Simulation summary

crystal	system	method	remark	band shift due to the defect at cation plane 1, relative to EF [eV]	band shift due to the defect at cation plane 2, relative to EF [eV]	band shift due to the defect at cation plane 3, relative to EF [eV]	band shift due to the defect at cation plane 4, relative to EF [eV]	band shift due to the defect at cation plane 5, relative to EF [eV]	band shift due to the defect at cation plane 6, relative to EF [eV]
a shorted capacitor of wurtzite Al0.67Sc0.33N (0001) between Mo(110) electrodes	8 cation planes thick, ordered alloy with zigzag chains of the rarer cation, bcc Mo strained to fit the film, abrupt single-domain model, polarized from bottom to top, with one N moved from the film's outermost layer into the electrode at the bottom interface, one per 83 Å², neutral cell, planes counted from the interface that the polarization points away from	r2SCAN+rVV10	not checked against measurements	-0.04	0.03	0.06	0.05	0.03	0.02